Simulation summary

compound	symmetry	case	functional	result	lab value
GeTe	Pnma	-	r2SCAN+rVV10	m*_DOS,e 0.79 m0; effective electron mass m_n* in the direction of lowest mass 0.09 m0; electron effective mass in the heaviest direction 1.58 m0; vertical energy gap from the conduction band edge to the next band up 1.91 eV; density of states effective mass of holes m_dh 0.49 m0; minimum eigenvalue of the hole effective-mass tensor 0.16 m0	GeTe (R3m): hole mass = 0.3 m_e (2e+20 carriers per cm³, density-of-states)
Ni4Be2H	P4/mmm	-	GGA-PBEsol	formation energy per atom -0.32 eV atom⁻¹	-
NbSn2	Fddd	-	r2SCAN+rVV10	formation energy per atom -0.16 eV atom⁻¹	-
RbClF4	I4/mcm	-	r2SCAN+rVV10	magnetic moment per atom 0.00 μB/atom	-
RbPb2Ta3O10	Amm2	-	r²SCAN	m*_DOS,e 1.69 m0; effective electron mass m_n* in the direction of lowest mass 0.41 m0; vertical energy gap from the conduction band edge to the next band up 0.00 eV; density of states effective mass of holes m_dh 1.96 m0; minimum eigenvalue of the hole effective-mass tensor 0.55 m0; splitting between the top two valence bands at the VBM 0.21 eV	-
ThRhSb	P6_3mc	-	r²SCAN	mean atomic volume 23.8 A^3/atom	-
fluorite-type PtGa2	Fm-3m	compare: mixture	PBEsol against the same mixture	ΔE vs. competing-phase mixture (PBEsol) -11 meV/atom	-
Zn2AlSbSe2	P3m1	-	r2SCAN+rVV10	calculated density 4.89 g cm⁻³; E_hull (compound itself excluded from the hull) 39 meV/atom; crystal binding energy relative to isolated atoms 3.14 eV atom⁻¹	-
NaBaPtH3	P6_3/mmc	-	r²SCAN	formation energy per atom -0.55 eV atom⁻¹	-
m-Ag2Mo2O7	-	gap: HSE06, wavelength: 589, thickness: 500	r2SCAN with spin-orbit coupling, by independent particles and with the shift to HSE06's gap, where absorption reaches 1 per μm	threshold energy hν for an absorption coefficient of 1 per μm including the spin-orbit interaction 3.18 eV	-
NaAgSe	P4/nmm	-	r2SCAN+rVV10	magnetic moment per atom 0.00 μB/atom	-
TiWO2(PO4)2	Pc	-	r2SCAN+rVV10	largest Brillouin scattering figure of merit n⁷p²/ρv 246.1 10⁻⁹ m² s/kg; pressure coefficient of the mean refractive index 3.68 10⁻³ per GPa; stress-optical constant C_max 9.07 per TPa; maximum acousto-optic figure of merit M_2 for longitudinal waves 3.70 10⁻¹⁵ s³/kg	-
Na2Au	I4/mcm	-	r2SCAN, from the Fermi surface	mean intraband plasma frequency 5.76 eV	-
RbCeNi2As2	P-3m1	-	phonons alone in PBEsol, at 300 K	electron mean free path at 300 K 9.9 nm	-
MgNH	P4/nmm	-	r2SCAN, averaged at 300 K	average effective mass of holes 1.61 m0	-
LiBiS2	R-3m	-	G0W0 with spin-orbit coupling	calculated E_g 1.42 eV	-